Calculated properties

At the r2SCAN meta-GGA level, hexagonal SnCu (P6/mmm, No. 191) shows a density ρ of 7.902 g/cm^3, a mean NN distance of 2.716 Å, a lattice parameter a of 5.379 Å, a unit-cell parameter c of 4.585 Å and a ⟨d$_{NN}$⟩ (Cu site, 10-fold coordination) of 2.721 Å.
At the r2SCAN meta-GGA level, trigonal PdCo$_{9}$Fe$_{2}$ (P3m1, No. 156) (uniaxial strain ∥ [0001]: -2%) shows a magnetic moment per atom of 1.77 μB/atom.
At the DFT (PBEsol) level, trigonal CdSr$_{2}$H$_{6}$ (P$\bar{3}$m1, No. 164) shows a C$_{13}$ of 28.59 GPa, a C$_{33}$ of 96.28 GPa, a C$_{44}$ of 41.03 GPa, a ν$_{VRH}$ of 0.215, a longitudinal wave velocity of the polycrystalline aggregate of 4.701 km s⁻¹ and an aggregate shear-wave velocity V$_{S}$ of 2.832 km s⁻¹.
According to r²SCAN+SOC, hexagonal PbIrZr (P$\bar{6}$2m, No. 189) has a calculated bandgap of 0.00 eV.